First-principles data

Task: estimate the hybrid DFT (HSE06) result for ScInBiO2 (space group I4mm) (remark: without LO-TO splitting).
Answer: highest optical phonon frequency at Γ 565 1/cm

Task: estimate the DFT (PBEsol) result for Al4InP3Se3 (space group Pmm2, #25) (on the lattice of Al4GaP3Se3).
Answer: calculated smallest valence-to-conduction band gap at the same k-point 1.070 eV

Q: What does hybrid DFT (HSE06) give for V2NSb (space group P63/mmc, #194)?
A: The atomic volume is 13 Å³ per atom.

Task: estimate the SevenNet-l3i5+D3(BJ) (machine-learned potential) result for BiScSb2S6 (space group R3m, #160).
Answer: bulk modulus B0 39 GPa

Task: estimate the DFT (PBEsol) result for B27 TiSi (+0.5% biaxial strain in the (001) plane).
Answer: DOS near EF (about ±0.2 eV) 0.299 states/eV per atom, strain energy Es 0.740 meV/atom and mean in-plane stress σ∥ (positive = tensile) 1.648 GPa

Task: estimate the BEEF-vdW result for SrGaAs (space group P3m1, #156).
Answer: atomic volume 27 Å³ per atom

Q: What does PBEsol+SOC give for CoRh2Au (space group I-4m2, #119)?
A: The DOS near EF (about ±0.2 eV) is 1.724 states/eV per atom, the largest single-site spin moment (m_max) is 1.932 Bohr magnetons and the largest magnitude of the atomic orbital moment μL is 0.121 Bohr magnetons.

Q: What does LDA (VWN) give for NaAuF6 (space group R-3m) (at 1.5 GPa)?
A: The calculated band gap Eg is 2.1 eV.

Task: estimate the hybrid DFT (HSE06) result for YIrCoO6 (space group P312, #149) (remark: not the ground state).
Answer: net magnetization 0.3 μ_B/atom

Q: What does r²SCAN+rVV10 give for Mg3Y6Cu2Ni (space group Cmmm, #65)?
A: The atomic volume is 24 Å³ per atom.

Task: estimate the hybrid DFT (HSE06) result for In2Al4P5As (space group P3m1).
Answer: calculated smallest valence-to-conduction band gap at the same k-point 2.589 eV

Task: estimate the HISS result for Ir3Ru (space group P4/mmm).
Answer: atomic volume 14 Å³ per atom

Q: What does DFT (r2SCAN) give for C38-type MnAlGe (+1% biaxial strain in the (110) plane)?
A: The relative change in the (110) interplanar spacing is -0.365 %.

Q: What does SG4 give for tetragonal SiS2 (space group I-42d, #122) (-0.8% biaxial strain in the (100) plane)?
A: The strain energy Es is 0.719 meV/atom and the mean in-plane stress σ∥ (positive = tensile) is -0.583 GPa.

Q: What does DFT (PBEsol) give for TaNbMoP3 (space group R3, #146)?
A: The DOS near EF (about ±0.2 eV) is 0.430 states/eV per atom, the shear modulus (VRH average) is 132.7 GPa, the E_VRH is 330.4 GPa, the C11 is 316.2 GPa, the C12 is 118.2 GPa and the C13 is 170.8 GPa.

Q: What does DFT (PBEsol) give for VSi2 (space group Cmcm, #63) (remark: without LO-TO splitting)?
A: The highest optical phonon frequency at Γ is 454 1/cm.